Simulation summary

| compound | space group | case | functional | remark | thermopower at 300 K for a doping level of 1e+18 cm⁻³ [μV/K] | thermopower at 300 K for a doping level of 1e+19 cm⁻³ [μV/K] | thermopower at 300 K for a doping level of 1e+20 cm⁻³ [μV/K] | thermopower at 300 K for a doping level of 1e+21 cm⁻³ [μV/K] |
|---|---|---|---|---|---|---|---|---|
| α-B2O3 | P3121, no. 152 | electrons as charge carriers | r2SCAN with spin–orbit coupling | - | -641 | -443 | -251 | -95 |
| Ag3Sc(PO4)2 | C2/m, no. 12 | hole transport | HSE06 with spin–orbit coupling | The holes are so heavy that they may hop rather than move in bands, which the calculation assumes | 776 | 578 | 379 | 181 |
| CaZnO2 | P3121 | holes | r2SCAN with spin–orbit coupling | The holes are so heavy that they may hop rather than move in bands, which the calculation assumes | 782 | 584 | 388 | 202 |
| CuBe2GaSe4 | I-42m, no. 121 | electrons as charge carriers | HSE06 with spin–orbit coupling | - | -423 | -239 | -112 | -47 |
| Ca6GeO8 | Fm-3m, no. 225 | hole transport | r2SCAN with spin–orbit coupling | - | 751 | 553 | 356 | 168 |
| Al2CS | P-4m2, no. 115 | hole transport | r2SCAN with spin–orbit coupling | The undoped crystal's own electrons and holes change the coefficient by 10 μV/K or more up to 10¹⁸ per cm³ at 900 K, and the second set's often at heavier doping and lower temperature too. Those values hang on the gap, and on giving electrons and holes the same relaxation time. r2SCAN usually makes a gap too narrow. HSE06 gives these bands a gap of 1.18 eV | 456 | 267 | 129 | 98 |
| barite-type BaCrO4 | - | electrons as charge carriers | r2SCAN with spin–orbit coupling | The electrons are so heavy that they may hop rather than move in bands, which the calculation assumes | -798 | -599 | -402 | -211 |
| Sn(AsO4)F | Pnma, no. 62 | hole transport | r2SCAN with spin–orbit coupling | - | 695 | 497 | 305 | 139 |